Simulation summary

the study of a defect (r²SCAN, against HSE06's band edges, with one trapped carrier's self-interaction removed) gives a substitutional Y impurity at the Zr site in Zr2ON2 (C2/m) a defect formation energy for a midgap Fermi level, minimized over the allowed atomic chemical potentials of 1.22 eV. r²SCAN+rVV10 gives D022 TaNi3 (I4/mmm) a shear modulus μ of 108 GPa and a Young's modulus E of 283 GPa. DFT-r2SCAN predicts that a (110) slab of LiSc2Tc (Fm-3m) has a surface energy σ of 1.44 J/m2. r²SCAN+rVV10 gives a (111) slab of LiRhGa2 (Fm-3m) a surface energy σ of 1.21 J/m2. DFT-r2SCAN gives the (111) surface of CeMg2Ge2 (P4/mmm) a surface energy σ of 0.93 J/m2. r²SCAN+rVV10 predicts that Zn3Al (I4/mmm) has a mass density of 6.31 g/cm³, an E_compound − E_competing phases of 45 meV atom⁻¹, a cohesive energy of 2.15 eV/atom and a density of states at the Fermi level of 0.29 per eV per atom. DFT-r2SCAN predicts that LiNi2Si (Fm-3m) has a mass density of 6.13 g/cm³, an E_compound − E_competing phases of -47 meV atom⁻¹, a cohesive energy of 4.37 eV/atom and a density of states at the Fermi level of 0.54 per eV per atom. DFT-r2SCAN gives YCu26 (Fm-3m) a bulk modulus B of 147 GPa. r²SCAN+rVV10 predicts that the (211) surface of Au2HfAl (Fm-3m) has a surface energy σ of 1.62 J/m2.